Computed values

- WRh3 (P63/mmc), In substituting for W, 1 in 6: r2SCAN+SOC (remark: doubtful: it includes the strain energy of another functional's geometry) substitution energy E$_{sub}$ 0.09 eV